With r2SCAN meta-GGA, we obtain for Li2CaGd3Ru2O12 (P1) a volume of 11.4 Å³/atom.

Calculations on NaScP2S6 (Fdd2) with r2SCAN meta-GGA yield a bulk modulus of 17 GPa.

Calculations on La6Au2N (P21/c) with HSE06 hybrid DFT yield a computed band gap of 0.00 eV.

Calculations on SrScNi(010) surface (Cmcm) with RPBE yield an adsorption energy of H by RPBE of -0.60 eV, an adsorption energy of CH3 by RPBE of 0.40 eV and an adsorption energy of H less that of CH3 by RPBE of -1.00 eV.

Calculations on MgHf(001) surface (P4/nmm) with r2SCAN meta-GGA (remark: on (001), with the saddle 0.26 eV below the gas) yield a barrier to splitting gaseous H2O in r2SCAN of 0.00 eV.

Calculations on interstitial Mg in HfZrO4 (P21/c) with r2SCAN meta-GGA (remark: may include the filling of a band) yield a binding energy of one added Mg atom of -2.55 eV and a voltage for one added Mg atom of -1.27 V.

With r2SCAN meta-GGA, we obtain for Ge15TaTe8Se8 (P1) a bulk modulus of 32 GPa.

Calculations on CrPt11Ge24 (P2/m) with r2SCAN meta-GGA yield a formation energy of -0.28 eV/atom.

Calculations on a neutral N monovacancy (VN) in NaHf3N4 (P63/mmc) (N-rich) with r2SCAN meta-GGA yield a formation energy of 3.67 eV.

Calculations on β-Ga2O3 (C2/m) with an optimally tuned hybrid (PBE-based) yield a tuned share of exact exchange at short range of 27.6 % and a spread of the Wannier function that it's tuned on of 1.04 Å².

Calculations on AgPtPS2 (P21/c) with HSE06 hybrid DFT yield a volume of 20.6 Å³/atom.

With r2SCAN meta-GGA, we obtain for YZrRh2 (Fm-3m) a volume of 18.7 Å³/atom.